Crystal; Theory; Remark; Result
the gas-phase abstraction ZrCl4 + GeH3 → ZrCl3 + GeH3Cl; PBE0-D3(BJ)//ωB97X-D3(BJ); the same calculation in ωB97M-V missed its lab check on transition metals' reaction enthalpies; reaction enthalpy at 298 K 68.3 kJ/mol
abstraction RhH(CO)4(g) + Cl(g) → Rh(CO)4(g) + HCl(g); ωB97M-V//ωB97X-D3(BJ); this method missed its lab check on transition metals' reaction enthalpies; "reaction enthalpy at 298 K -143.1 kJ/mol; Gibbs energy of reaction at 100 °C and 1 bar -153.3 kJ/mol; Gibbs energy of reaction at 200 °C and 1 bar -155.9 kJ/mol; Gibbs energy of reaction at 300 °C and 1 bar -158.3 kJ/mol; Gibbs energy of reaction at 400 °C and 1 bar -160.7 kJ/mol"
the gas-phase ligand exchange Ta(N(CH3)2)5 + AlH(CH3)2 → TaH(N(CH3)2)4 + Al(N(CH3)2)(CH3)2; ωB97M-V//ωB97X-D3(BJ); not checked against measurements; "reaction enthalpy at 298 K -30.6 kJ/mol; Gibbs energy of reaction at 100 °C and 1 bar -37.6 kJ/mol; Gibbs energy of reaction at 200 °C and 1 bar -39.0 kJ/mol; Gibbs energy of reaction at 300 °C and 1 bar -40.3 kJ/mol; Gibbs energy of reaction at 400 °C and 1 bar -41.4 kJ/mol"
gas-phase reaction Zr(N(CH3)2)4 + AlH3 → ZrH(N(CH3)2)3 + AlH2(N(CH3)2); ωB97M-V//ωB97X-D3(BJ); not checked against measurements; "reaction enthalpy at 298 K -7.8 kJ/mol; Gibbs energy of reaction at 100 °C and 1 bar -11.3 kJ/mol; Gibbs energy of reaction at 200 °C and 1 bar -13.8 kJ/mol; Gibbs energy of reaction at 300 °C and 1 bar -16.6 kJ/mol; Gibbs energy of reaction at 400 °C and 1 bar -19.6 kJ/mol"
protolytic ligand exchange Al(N(CH3)2)3 + CH3SH → Al(N(CH3)2)2(CH3S) + HN(CH3)2 in the gas phase; PBE0-D3(BJ)//ωB97X-D3(BJ); -; reaction enthalpy at 298 K -22.4 kJ/mol
protonolysis reaction In(CH3)3 + (CH3)3CNH2 → In((CH3)3CNH)(CH3)2 + CH4 in the gas phase; CCSD(T)//ωB97X-D3(BJ); -; reaction enthalpy at 298 K -54.6 kJ/mol
the gas-phase abstraction TaI5 + GeH3 → TaI4 + GeH3I; CCSD(T)//ωB97X-D3(BJ); "the same calculation in ωB97M-V missed its lab check on transition metals' reaction enthalpies; strong spin-orbit coupling is left out"; reaction enthalpy at 298 K -98.9 kJ/mol
gas-phase protolysis Mo(CH2CHCH2)Cp(CO)2 + (CH3)3CNH2 → Mo((CH3)3CNH)Cp(CO)2 + CH3CHCH2; PBE0-D3(BJ)//ωB97X-D3(BJ); the same calculation in ωB97M-V missed its lab check on transition metals' reaction enthalpies; reaction enthalpy at 298 K 51.9 kJ/mol
abstraction reaction W(CH3)6 + OH → W(CH2)(CH3)5 + H2O in the gas phase; r2SCAN-D4//ωB97X-D3(BJ); "the same calculation in ωB97M-V missed its lab check on transition metals' reaction enthalpies; a species has a lower, rearranged form"; reaction enthalpy at 298 K -92.3 kJ/mol
ligand redistribution WH(O)Cl3(g) + SiH4(g) → WH2(O)Cl2(g) + SiH3Cl(g); CCSD(T)//ωB97X-D3(BJ); not checked against measurements; reaction enthalpy at 298 K -18.1 kJ/mol
gas-phase ligand exchange Ni(CH2CHCH2)Cp + SiF4 → NiCpF + SiF3CH2CHCH2; r2SCAN-D4//ωB97X-D3(BJ); not checked against measurements; reaction enthalpy at 298 K 160.3 kJ/mol
gas-phase protolysis Pt(CH3)(NH2)2Cp + NH3 → Pt(NH2)3Cp + CH4; ωB97M-V//ωB97X-D3(BJ); "this method missed its lab check on transition metals' reaction enthalpies; a ground state's spin is unsure"; "reaction enthalpy at 298 K 33.4 kJ/mol; Gibbs energy of reaction at 100 °C and 1 bar 40.3 kJ/mol; Gibbs energy of reaction at 200 °C and 1 bar 42.3 kJ/mol; Gibbs energy of reaction at 300 °C and 1 bar 44.4 kJ/mol; Gibbs energy of reaction at 400 °C and 1 bar 46.6 kJ/mol"
silyl-transfer reaction ReCl5 + SiHCl3 → Re(SiCl3)Cl4 + HCl in the gas phase; CCSD(T)//ωB97X-D3(BJ); "not checked against measurements; strong spin-orbit coupling is left out; an atom bridges the metal and another atom in the product"; reaction enthalpy at 298 K 45.6 kJ/mol
the gas-phase abstraction Nb((CH3)3CN)(N(CH3)2)3 + CH3 → Nb(CH3C(CH2)(CH3)N)(N(CH3)2)3 + CH4; r2SCAN-D4//ωB97X-D3(BJ); the same calculation in ωB97M-V missed its lab check on transition metals' reaction enthalpies; reaction enthalpy at 298 K -10.3 kJ/mol
gas-phase oxidative addition of CH3CH2I to NiCl2 to form Ni(C2H5)Cl2I; PW6B95-D3(BJ)//ωB97X-D3(BJ); "the same calculation in ωB97M-V missed its lab check on transition metals' reaction enthalpies; spin-contaminated; a ground state's spin is unsure; a species has a lower, rearranged form"; reaction enthalpy at 298 K 73.6 kJ/mol
gas-phase formation of ScH2Br and HBr from ScHBr2 and H2 by protonolysis; ωB97M-V//ωB97X-D3(BJ); this method missed its lab check on transition metals' reaction enthalpies; "reaction enthalpy at 298 K 210.4 kJ/mol; Gibbs energy of reaction at 100 °C and 1 bar 201.2 kJ/mol; Gibbs energy of reaction at 200 °C and 1 bar 198.6 kJ/mol; Gibbs energy of reaction at 300 °C and 1 bar 196.0 kJ/mol; Gibbs energy of reaction at 400 °C and 1 bar 193.5 kJ/mol"